Simulation summary

crystal; case; theory; remark; energy barrier for polarization reversal [meV per formula unit]
polar orthorhombic (Pca21) HfO2 with Cr on 12.5% of the cation sites and compensating vacancies on 3.12% of the O sites; stress-free, one quasi-random Hf28Cr4O62 cell, uniform polarization reversal through the tetragonal structure; HSE06 on r²SCAN+rVV10 geometries; "not checked against measurements; the tetragonal structure is distorted"; 101.0